Simulation summary

| Crystal | Symmetry | Functional | Result |
|---|---|---|---|
| AgMgF3 | R-3 | r2SCAN meta-GGA | effective mass of electrons 0.58 m_e |
| Hf2SbSe2 | R-3m | r2SCAN+rVV10 | bulk modulus B0 44 GPa |
| DyCdInCl6 | P-31c | r2SCAN+rVV10 | effective hole mass parallel to the ab plane 1.8 m_e; effective hole mass along the crystallographic c axis 0.82 m_e |
| ordered Cs0.625Rb0.375Br | R-3m | HSE06 hybrid DFT | calculated band gap Eg 5.50 eV |
| Ag3Mg2(PO4)3 | C2/c | r2SCAN meta-GGA | enthalpy of formation -2.02 eV atom⁻¹ |
| CsK2AlF6 | P21/c | r2SCAN meta-GGA | calculated Eg^dir 7.09 eV |
| Rb2AgPuCl6 | I4/m | r2SCAN+rVV10 | calculated Eg^dir 1.08 eV; calculated band gap with SOC 0.85 eV |
| LaTc2Al2B | P4/mmm | r2SCAN meta-GGA | mean atoms-in-molecules (AIM) basin volume for La 22.0 Å3; mean atoms-in-molecules (AIM) basin volume for Tc 22.5 Å3; mean atoms-in-molecules (AIM) basin volume for Al 13.4 Å3; mean atoms-in-molecules (AIM) basin volume for B 10.3 Å3 |